We ran hybrid DFT (HSE06) on the O_N-Ge_Si complex in beta-silicon nitride [P63/m] (charge 0, spin 1/2, on the N site with 3 Si at a mean 1.73 Å, about Cs symmetry, nucleus: N with 2 Si at 1.72 Å and 1 Ge at 1.84 Å, 1.84 Å from the atom with the most spin) (remark: this charge is never the stable one) and found that its isotropic ¹⁴N hyperfine coupling a is 12.4 MHz, its axial ¹⁴N hyperfine coupling b (A∥ = a + 2b) is 7.73 MHz, its quadrupole coupling eQVzz/h of ¹⁴N is -1.97 MHz, its field-gradient asymmetry η is 0.26, its net spin on the atom (in its Voronoi cell) is 0.134 electrons and its net s spin on the atom (in its PAW sphere) is 0.006 electrons.